| Formula | Case | Theory | Remark | Bader charge of C (ground state) [e] | Bader charge of C (with the core hole, counting its charge) [e] | Adsorbate's gain of Bader electrons with the core hole (which overstates the charge transfer) |
|---|---|---|---|---|---|---|
| bare (110)-oriented molybdenum surface | C atom (bonded to H, C and S, and to 2 Mo of the surface) of intact adsorbed thiophene, coverage = 0.89/nm2 | r²SCAN on r²SCAN+rVV10 geometries | at best metastable, as a reacted form is lower | -0.49 | -1.17 | 0.81 |
| Ru(0001) surface with a 1/4 ML p(2×2) oxygen adlayer in hcp hollow sites | C atom (bonded to 2 H and 2 C; 1.9 Å above the adsorbate-free surface's top heavy atom) of intact adsorbed butanal, coverage = 0.99/nm2 | r²SCAN on r²SCAN+rVV10 geometries | - | 0.05 | -1.05 | 0.55 |